{"compound": "Nb2CN", "space_group": "R-3m", "method": "DFT-PBE", "density of states within about 0.2 eV of the Fermi energy [states/eV per atom]": 0.311, "mean Fermi velocity ⟨vF⟩ [10⁵ m/s]": 7.219}
{"compound": "tetragonal La2BiAlO6", "space_group": "P4/mmm", "method": "DFT-PBE", "remark": "doubtful", "density of states within about 0.2 eV of the Fermi energy [states/eV per atom]": 0.158}
{"compound": "tetragonal Ca2TiTaO6", "space_group": "P4/mmm", "method": "DFT-PBEsol", "density of states within about 0.2 eV of the Fermi energy [states/eV per atom]": 0.202}
{"compound": "cubic Zn3Sb2", "space_group": "Pn-3m", "method": "PBE+D3(BJ)", "remark": "doubtful", "density of states within about 0.2 eV of the Fermi energy [states/eV per atom]": 0.217}
{"compound": "PtTe2", "space_group": "P-3m1", "method": "DFT (LDA)", "density of states within about 0.2 eV of the Fermi energy [states/eV per atom]": 0.414, "mean Fermi velocity ⟨vF⟩ [10⁵ m/s]": 5.982, "G_VRH [GPa]": 36.93, "Hill Young's modulus EH [GPa]": 94.90, "c11 [GPa]": 158.6, "c12 [GPa]": 59.38}
{"compound": "hexagonal ScCu2", "space_group": "P6/mmm", "system": "pressurized to 3 GPa", "method": "vdW-DF-cx", "density of states within about 0.2 eV of the Fermi energy [states/eV per atom]": 0.714, "mean Fermi velocity ⟨vF⟩ [10⁵ m/s]": 4.545}
{"compound": "monoclinic Ti2TaNbN4", "space_group": "P2/m", "method": "DFT (r2SCAN)", "density of states within about 0.2 eV of the Fermi energy [states/eV per atom]": 0.429}
{"compound": "B1 YSb", "system": "pressurized to 2 GPa", "method": "PBE+SOC", "density of states within about 0.2 eV of the Fermi energy [states/eV per atom]": 0.150, "mean Fermi velocity ⟨vF⟩ [10⁵ m/s]": 7.665}
{"compound": "tetragonal Mn3Fe3GaGe", "space_group": "P4mm", "method": "DFT-PBE", "density of states within about 0.2 eV of the Fermi energy [states/eV per atom]": 0.702, "spin polarization P close to the Fermi level [%]": 21.07, "largest on-site spin moment [Bohr magnetons]": 2.136}
{"compound": "B2 ScRu", "observed": "Young's modulus 155 GPa (B2)", "method": "DFT-PBE", "density of states within about 0.2 eV of the Fermi energy [states/eV per atom]": 0.965, "mean Fermi velocity ⟨vF⟩ [10⁵ m/s]": 4.976, "G_VRH [GPa]": 54.71, "Hill Young's modulus EH [GPa]": 145.5, "c11 [GPa]": 242.3, "c12 [GPa]": 92.59}
{"compound": "tetragonal Cr2ZrCN2", "space_group": "I4mm", "system": "-3.6% biaxial strain parallel to (001), zero out-of-plane strain", "method": "r²SCAN+rVV10", "density of states within about 0.2 eV of the Fermi energy [states/eV per atom]": 0.435, "spin polarization P close to the Fermi level [%]": 61.36, "largest on-site spin moment [Bohr magnetons]": 2.741}
{"compound": "cubic CrH2", "space_group": "Fm-3m", "method": "DFT (r2SCAN)", "remark": "not the ground state", "density of states within about 0.2 eV of the Fermi energy [states/eV per atom]": 0.285, "mean Fermi velocity ⟨vF⟩ [10⁵ m/s]": 4.621, "spin polarization P close to the Fermi level [%]": 24.57, "largest on-site spin moment [Bohr magnetons]": 3.221}
{"compound": "Ru3Se4", "system": "isolated sheet, at the lattice parameters of Mo3Se4", "method": "DFT-PBEsol", "density of states within about 0.2 eV of the Fermi energy [states/eV per atom]": 0.782}
{"compound": "NbWS4", "space_group": "Cm", "method": "r²SCAN+rVV10", "density of states within about 0.2 eV of the Fermi energy [states/eV per atom]": 0.416}
{"compound": "tetragonal Na2BaNBr", "space_group": "P4/mmm", "method": "DFT-PBE", "density of states within about 0.2 eV of the Fermi energy [states/eV per atom]": 0.301}
{"compound": "face-centered cubic Pd", "system": "+1% strain along the [111] axis, no transverse cell relaxation", "method": "DFT (r2SCAN)", "density of states within about 0.2 eV of the Fermi energy [states/eV per atom]": 2.095, "mean Fermi velocity ⟨vF⟩ [10⁵ m/s]": 2.848, "E_strain [meV/atom]": 1.204, "σ (uniaxial, tension positive) [GPa]": 2.562}